Simulation summary

## α-cristobalite SiO₂(101) with a single-silanol density of 4.9 nm⁻², band of the bend of OH bonded to Si (mixed with the Si-O stretch of OH bonded to Si; motion of the slab's own bonds; 2 modes per cell) at the reacting site before the step O-H* + SiMe3(OMe) → O-SiMe2(OMe)* + CH4, simulation cell of 1.6 nm²
rev-vdW-DF2 results
remark: not checked against measurements
infrared band strength per cell for out-of-plane polarisation: 16 km/mol

## β-Si3N4(0001) with 6.0 NH2 and 6.0 NH per nm², band of the N-H stretch of hydrogen-bonded NH2 bonded to Hf and Si (the lower in wavenumber of 2 such; one mode per cell) at the reacting site after the step N-HfCl3* + NH3 → N-HfCl2(NH2)* + HCl (earlier: HfCl4 binds at N-H and loses Cl as HCl), 1.5 nm² cell
r2SCAN+rVV10 results
remark: not checked against measurements; the product may have lower forms
infrared band strength per cell for out-of-plane polarisation: 19 km/mol